Calculated properties

Al2Ba2O9SrTi (P-3m1) by GGA-PBEsol → E_mix (ref. Sr3TiAl2O9 and Ba3TiAl2O9, both P-3m1) 5.079 meV per atom